First-principles data

* BiNi₂ZrSc₄ [Fmmm], substitutional magnesium on the bismuth site (Mg_Bi), on 1 of 4 sublattice sites: GGA-PBEsol density of states within about 0.4 eV of the Fermi level 1.160 states/eV per atom
* Fe₂YGe₂ [I4/mmm], substitutional aluminum on the iron site (Al_Fe), on 1 of 10 sublattice sites: r²SCAN density of states within about 0.4 eV of the Fermi level 0.588 states/eV per atom, spin polarisation near the Fermi level -37.19 %, net spin moment of the cell 20.47 μB, largest spin moment on one atom 2.437 μB
* NbRh5Si [P4/mmm], neutral Si vacancy, 28-atom cell: r2SCAN+D3(BJ)+SOC density of states within about 0.4 eV of the Fermi level 0.812 states/eV per atom
* Al₄In₃P₄Sb₃ [R3m], neutral aluminum monovacancy (V_Al) (site 2 of 4), 42 atoms per supercell: DFT-LDA density of states within about 0.4 eV of the Fermi level 0.196 states/eV per atom
* Al₂Mo₃CrV₆ [I4mm]: r²SCAN density of states within about 0.4 eV of the Fermi level 0.811 states/eV per atom, energy of mixing from V3Cr2Al and V3Mo2Al in the P4/mmm structure 14.09 meV/atom
* Ca₅Ge₃H [Fmmm]: GGA-PBEsol density of states within about 0.4 eV of the Fermi level 0.484 states/eV per atom
* Cu₃PdLa₂As₄ [C222]: OFR2 density of states within about 0.4 eV of the Fermi level 0.320 states/eV per atom
* BiCu₂Sc₂ [P4/mbm], neutral scandium-on-bismuth antisite (Sc_Bi), 30 atoms per supercell: DFT-LDA density of states within about 0.4 eV of the Fermi level 0.715 states/eV per atom
* YFe4Ni8 [C2/m]: GGA-PBEsol (remark: doubtful: it relaxed to a cell whose proportions differ from the given one's by over 8%) density of states within about 0.4 eV of the Fermi level 1.100 states/eV per atom, spin polarisation near the Fermi level -44.54 %, largest spin moment on one atom 2.343 μB
* Ni₄Co₃Fe₃ [P3m1], substitutional copper on the nickel site (Cu_Ni) (next to 3 Fe and 9 Ni), 6.25% Cu substitution: r²SCAN density of states within about 0.4 eV of the Fermi level 0.797 states/eV per atom, spin polarisation near the Fermi level -67.05 %
* CoAu2CuSn4 [P3m1], neutral Au vacancy (next to 1 Au, 1 Cu and 6 Sn), 32-atom cell: rMS-RPBEl density of states within about 0.4 eV of the Fermi level 0.502 states/eV per atom
* Pd₆SiSb₂ [P31m]: rMS-RPBEl density of states within about 0.4 eV of the Fermi level 0.347 states/eV per atom